DFT results

We ran r2SCAN+rVV10 on α-quartz SiO2(10-10) with 7.6 vicinal silanols per nm², after adsorbing 4.6 HF per nm² (surface area of 1.31 nm² per cell) and found that its initial-state mean Bader charge of the surface silicon atoms that go on to bond 1 added F is 3.36 e, its mean Bader charge of surface Si bonded to 1 added F, after modification is 3.37 e, its average initial length of the Si–O back bonds left unbroken by the modification, for surface Si atoms that bond to 1 added F is 1.616 Å and its mean bond distance from surface Si carrying 1 added F to its back-bonded O neighbours, intact bonds, after modification is 1.606 Å.

We ran r2SCAN+rVV10 on VN(100), starting from the clean surface, with 6.0 N per nm² each exchanged for 3 Cl (surface area of 0.67 nm² per cell) (remark: a rebuilt layer, which a real surface needn't reach; its electronic state is in doubt) and found that its pre-modification mean Bader charge, lifted surface V bonded to 4 added Cl is 1.70 e, its average Bader charge after modification on lifted surface V bonded to 4 added Cl is 1.59 e, its average length of the intact V–N back bonds before surface modification (lifted surface V bonded to 4 added Cl) is 2.056 Å and its d_avg of uncleaved vanadium–nitrogen back bonds once the surface is modified (lifted surface V carrying 4 added Cl) is 2.047 Å.

We ran r2SCAN+rVV10 on initially unpassivated ZrN(100) with fluorine adsorbed to an areal density of 2.4 atoms/nm² (surface area of 0.84 nm² per cell) and found that its initial-state mean Bader charge of the surface zirconium atoms that go on to bond 1 added F is 1.99 e, its mean Bader charge of surface Zr bonded to 1 added F, after modification is 2.35 e, its average initial length of the Zr–N back bonds left unbroken by the modification, for surface Zr atoms that bond to 1 added F is 2.268 Å and its mean bond distance from surface Zr carrying 1 added F to its back-bonded N neighbours, intact bonds, after modification is 2.320 Å.

We ran r2SCAN+rVV10 on F/Ru(10-10) with 2.2 F atoms nm⁻² adsorbed on the originally clean surface (surface area of 0.92 nm² per cell) (remark: not fully relaxed; r2SCAN+rVV10's magnetism here may be an artefact) and found that its initial-state mean Bader charge of the surface ruthenium atoms that go on to bond 1 added F is -0.04 e, its mean Bader charge of surface Ru bonded to 1 added F, after modification is 0.22 e, its ⟨d(Ru–Ru)⟩ of the intact back bonds before modification for surface Ru bonded to 1 of the added F atoms is 2.627 Å and its ⟨d(Ru–Ru)⟩ of the intact back bonds after modification for surface Ru bonded to 1 of the added F atoms is 2.647 Å.

We ran r2SCAN+rVV10 on rearranged bare monoclinic ZrO2(001) after replacement of 0.9 O/nm² with 2 F each (surface area of 1.07 nm² per cell) (remark: a rebuilt layer, which a real surface needn't reach) and found that its initial-state mean Bader charge of the surface zirconium atoms that go on to bond 1 added F is 2.61 e, its mean Bader charge of surface Zr bonded to 1 added F, after modification is 2.66 e, its average initial length of the Zr–O back bonds left unbroken by the modification, for surface Zr atoms that bond to 1 added F is 2.124 Å and its mean bond distance from surface Zr carrying 1 added F to its back-bonded O neighbours, intact bonds, after modification is 2.134 Å.

We ran r2SCAN+rVV10 on AlN(0001), with OH on three in four of the top Al atoms and H2O on the rest, after adsorbing 2.0 HF per nm² (1.00 nm² cell) (remark: a rebuilt layer, which a real surface needn't reach; the polar slab has an unscreened field; the starting surface has a lower form) and found that its pre-modification mean Bader charge, lifted surface Al bonded to 1 added F is 2.52 e and its average Bader charge after modification on lifted surface Al bonded to 1 added F is 2.61 e.

When HF-covered tetragonal SrTiO3(001), TiO2-terminated, at 2.5 HF per nm², starting from the bare surface (surface area of 1.21 nm² per cell) is calculated with r2SCAN+rVV10 (remark: a rebuilt layer, which a real surface needn't reach), the pre-modification mean Bader charge, lifted surface O bonded to 1 added H is -1.25 e, the average Bader charge after modification on lifted surface O bonded to 1 added H is -1.13 e, the average length of the intact O–Ti back bonds before surface modification (lifted surface O bonded to 1 added H) is 1.956 Å and the d_avg of uncleaved oxygen–titanium back bonds once the surface is modified (lifted surface O carrying 1 added H) is 1.813 Å.

When a rearranged form of fluorinated α-Al2O3(1-102), with terminal F and bridging F, after adsorbing 6.6 HF per nm² (1.22 nm² cell) is calculated with r2SCAN+rVV10 (remark: a rebuilt layer, which a real surface needn't reach), the initial-state mean Bader charge of the surface fluorine atoms that go on to bond 1 added H is -0.89 e, the mean Bader charge of surface F bonded to 1 added H, after modification is -0.83 e, the average initial length of the F–Al back bonds left unbroken by the modification, for surface F atoms that bond to 1 added H is 1.871 Å and the mean bond distance from surface F carrying 1 added H to its back-bonded Al neighbours, intact bonds, after modification is 1.761 Å.